Calculated properties

With optB88-vdW, we obtain for Pd<sub>5</sub>AlGe in No. 123 a ΔH<sub>f</sub> of -0.56 eV/atom.
Calculations on K<sub>3</sub>Tl<sub>2</sub>InI<sub>6</sub> in No. 8 with PBEsol yield a compression modulus of 15 GPa.
With r2SCAN, we obtain for Cd<sub>2</sub>Hg<sub>3</sub>Zn<sub>3</sub>Te<sub>8</sub> in No. 156 (remark: without LO-TO splitting) a highest optical phonon frequency at Γ of 187 cm⁻¹.
With PBEsol, we obtain for LaTi<sub>2</sub>PdAu in No. 107 a DOS within ~0.2 eV of E<sub>F</sub> of 1.320 states/eV per atom, a Hill shear modulus of 23.78 GPa, a Young's modulus (Voigt–Reuss–Hill average) of 66.46 GPa, a single-crystal elastic constant C11 of 147.1 GPa, a single-crystal elastic constant C12 of 74.90 GPa and a single-crystal elastic constant C13 of 101.5 GPa.
With PBEsol, we obtain for Mg4S2SeTe in P4mm an atomic volume of 20.4 Å^3/atom.
Calculations on HfO2 in Pmn21 with RS-DDH yield a calculated energy gap of 5.91 eV. In the lab, HfO2 (phase not stated) shows a band gap of 5.6 eV.
Calculations on Eu<sub>2</sub>O<sub>2</sub>Se in No. 164 (-3% uniaxial deformation along [11-20]) with SCAN+rVV10 yield a DOS within ~0.2 eV of E<sub>F</sub> of 0.903 states/eV per atom, a spin polarization ratio near the Fermi energy of 94.41 % and a largest atomic spin magnetic moment of 6.126 μ_B.
With r2SCAN, we obtain for ordered Zr<sub>0.5</sub>Ti<sub>0.5</sub>O<sub>2</sub> in No. 5 an a-axis length of 5.538 angstrom, a b-axis length of 5.551 angstrom, a lattice constant c of 5.732 angstrom, a density ρ of 4.342 g cm⁻³, an average nearest-neighbor distance of 1.931 angstrom and a β angle of the conventional unit cell of 118.2 °. Measurements on Zr0.5Ti0.5O2 (orthorhombic, Pbcn) find a density of 5.15 g/cm³ (theoretical density from unit cell).